crystal, symmetry, system, experiment, theory, remark, result
PbSiGe2, R3m, "Sb substituting for Ge (next to 1 Pb and 3 Si), 1 in 14", -, DFT (PBEsol), -, D(E) averaged from about 0.4 eV below to about 0.4 eV above EF 0.221 states/eV per atom
rhombohedral NiAl, "R-3m, rhombohedral", "substitutional Fe impurity at the Ni site, in-plane biaxial strain of +1.6%, (0001) orientation (pseudocubic {111}), 1-in-16 substitution", -, DFT (r2SCAN), -, D(E) averaged from about 0.4 eV below to about 0.4 eV above EF 0.465 states/eV per atom; spin polarisation in the vicinity of the Fermi level -5.59 %; total spin magnetic moment of the cell 2.185 μ_B; maximum site-projected spin moment 2.383 μ_B
Ti3AlC2, P63/mmc, -, -, DFT (PBEsol), "doubtful: the average over energy may be far from the value at the Fermi level itself, and can even change the other way", D(E) averaged from about 0.4 eV below to about 0.4 eV above EF 0.320 states/eV per atom
trigonal Hf4Nb2CN5, "P-3m1, trigonal", "substitutional O impurity at the N site (site 3 of 3), with 5% oxygen", -, DFT (PBEsol), -, D(E) averaged from about 0.4 eV below to about 0.4 eV above EF 0.246 states/eV per atom
W2V2S7Te, P3m1, "P substituting for S (site 7 of 7), 14.3% P", -, DFT (PBE), -, D(E) averaged from about 0.4 eV below to about 0.4 eV above EF 0.555 states/eV per atom; spin polarisation in the vicinity of the Fermi level -16.58 %; total spin magnetic moment of the cell 1.433 μ_B; maximum site-projected spin moment 0.680 μ_B
hexagonal InFeO3, "P6_3/mmc, hexagonal", "neutral vacant Fe site, 30-atom supercell", -, DFT (PBEsol), -, D(E) averaged from about 0.4 eV below to about 0.4 eV above EF 0.428 states/eV per atom; spin polarisation in the vicinity of the Fermi level -53.72 %; total spin magnetic moment of the cell 13.39 μ_B; maximum site-projected spin moment 2.714 μ_B
MgSnN2, P-6m2, -, -, DFT (LDA), doubtful, D(E) averaged from about 0.4 eV below to about 0.4 eV above EF 0.068 states/eV per atom
cubic MnS2, "Pa-3, cubic", -, "MnS2 (pyrite, Pa-3): ordered moment = 5 μB (for Mn)", DFT (PBE), -, D(E) averaged from about 0.4 eV below to about 0.4 eV above EF 0.533 states/eV per atom; spin polarisation in the vicinity of the Fermi level -95.03 %; maximum site-projected spin moment 1.121 μ_B
tetragonal ZrTi3Nb2N6, "P4/mmm, tetragonal", "substitutional C impurity at the N site (next to 6 Ti), with 4.17% carbon", -, DFT (PBEsol), -, D(E) averaged from about 0.4 eV below to about 0.4 eV above EF 0.410 states/eV per atom
tetragonal IrO2, "P4_2/mnm, tetragonal", "neutral vacant Ir site, 24-atom supercell", -, DFT (PBEsol), -, D(E) averaged from about 0.4 eV below to about 0.4 eV above EF 0.531 states/eV per atom
orthorhombic ordered Mg0.5Zn0.5, "Pmma, orthorhombic", -, -, DFT (r2SCAN), -, D(E) averaged from about 0.4 eV below to about 0.4 eV above EF 0.262 states/eV per atom
SnSi3Ge4, P3m1, -, -, DFT (LDA), -, D(E) averaged from about 0.4 eV below to about 0.4 eV above EF 0.104 states/eV per atom
monoclinic NbZrTi2Si4, "Pm, monoclinic", "substitutional Ge impurity at the Si site (site 1 of 4), with 6.25% germanium", -, DFT (PBEsol), -, D(E) averaged from about 0.4 eV below to about 0.4 eV above EF 0.438 states/eV per atom
hexagonal TaNb2N3, "P-6m2, hexagonal", "substitutional Ti impurity at the Nb site, site fraction 1/8", -, PW91, "doubtful: the average over energy may be far from the value at the Fermi level itself, and can even change the other way", D(E) averaged from about 0.4 eV below to about 0.4 eV above EF 0.209 states/eV per atom
TiNiCd, P-62m, "neutral Ni vacancy (next to 3 Cd, 2 Ni and 6 Ti), 27-atom cell", -, DFT (PBEsol), -, D(E) averaged from about 0.4 eV below to about 0.4 eV above EF 0.981 states/eV per atom
A15 Zr3Au, -, "substitutional Pd impurity at the Au site, site fraction 1/8", -, DFT (PBEsol), -, D(E) averaged from about 0.4 eV below to about 0.4 eV above EF 0.989 states/eV per atom
Hf2SSeTe2, Cm, "neutral Se vacancy, 36-atom cell", -, DFT (LDA), -, D(E) averaged from about 0.4 eV below to about 0.4 eV above EF 0.275 states/eV per atom
TiNiSi2, Pmmm, "Zn substituting for Ni, 1 in 8", -, DFT (r2SCAN), -, D(E) averaged from about 0.4 eV below to about 0.4 eV above EF 0.437 states/eV per atom
orthorhombic ThOs2B2, "Fddd, orthorhombic", "substitutional Ba impurity at the Th site, site fraction 1/6", -, DFT (PBEsol), -, D(E) averaged from about 0.4 eV below to about 0.4 eV above EF 0.336 states/eV per atom
monoclinic Ti4Ni4SnGeSi2, "Pm, monoclinic", -, -, DFT (PBEsol), -, "D(E) averaged from about 0.4 eV below to about 0.4 eV above EF 0.591 states/eV per atom; E_mix (ref. Ti2Ni2GeSi and Ti2Ni2SnSi, both Pmn21) 11.50 meV per atom"
LaFeSi, P4/nmm, "Cr substituting for Fe, 1 in 8", -, DFT (PBEsol), -, D(E) averaged from about 0.4 eV below to about 0.4 eV above EF 0.859 states/eV per atom; spin polarisation in the vicinity of the Fermi level -10.72 %; total spin magnetic moment of the cell 3.262 μ_B; maximum site-projected spin moment 1.947 μ_B
rhombohedral Li4Ag2InBi, "R3m, rhombohedral", "neutral Li antisite on the Ag site (next to 1 Bi, 3 In and 10 Li), 32-atom supercell", -, revPBE+D3(BJ), -, D(E) averaged from about 0.4 eV below to about 0.4 eV above EF 0.257 states/eV per atom
cubic Fe9Co7, "Pm-3m, cubic", "substitutional Ru impurity at the Fe site (next to 8 Fe), with 11.1% ruthenium", -, DFT (PBE), -, D(E) averaged from about 0.4 eV below to about 0.4 eV above EF 0.784 states/eV per atom; spin polarisation in the vicinity of the Fermi level -39.01 %; total spin magnetic moment of the cell 35.03 μ_B; maximum site-projected spin moment 2.759 μ_B
monoclinic Sn3Ge2Si4C3, "Cm, monoclinic", -, -, DFT (PBE), -, "D(E) averaged from about 0.4 eV below to about 0.4 eV above EF 0.193 states/eV per atom; E_mix (ref. Ge5Si4C3 and Sn5Si4C3, both Cm) 23.97 meV per atom"
tetragonal KNi2Se2, "I4/mmm, tetragonal", -, -, DFT (PBEsol), -, D(E) averaged from about 0.4 eV below to about 0.4 eV above EF 1.090 states/eV per atom
C15 HfFe2, -, "substitutional Pt impurity at the Fe site, site fraction 1/16", -, DFT (r2SCAN), -, D(E) averaged from about 0.4 eV below to about 0.4 eV above EF 0.535 states/eV per atom; spin polarisation in the vicinity of the Fermi level -14.18 %; total spin magnetic moment of the cell 28.09 μ_B; maximum site-projected spin moment 2.470 μ_B
hexagonal MoNbS4, "P-6m2, hexagonal", "neutral vacant Mo site, 24-atom supercell at -1.2% (0001) epitaxial strain", -, r2SCAN+D3(BJ), -, D(E) averaged from about 0.4 eV below to about 0.4 eV above EF 0.671 states/eV per atom
tetragonal BaPtSi3, "I4mm, tetragonal", "neutral Si antisite on the Pt site, 25-atom supercell", -, LAK, -, D(E) averaged from about 0.4 eV below to about 0.4 eV above EF 0.248 states/eV per atom
Pt4Se5Te3, P3m1, "Bi substituting for Se (site 3 of 5), 20% Bi", -, DFT (PBE), -, D(E) averaged from about 0.4 eV below to about 0.4 eV above EF 0.353 states/eV per atom
TiHf2C2N, I4mm, "neutral C vacancy (next to 5 Hf and 1 Ti), 30-atom cell", -, RPBE, -, D(E) averaged from about 0.4 eV below to about 0.4 eV above EF 0.251 states/eV per atom
rhombohedral Ru2Pt, "R32, rhombohedral", "neutral Ru antisite on the Pt site, 24-atom supercell", -, DFT (r2SCAN), -, D(E) averaged from about 0.4 eV below to about 0.4 eV above EF 1.052 states/eV per atom
D023 ZrAl3, I4/mmm, "Ta substituting for Zr, 25% Ta", -, DFT (PBEsol), -, D(E) averaged from about 0.4 eV below to about 0.4 eV above EF 0.282 states/eV per atom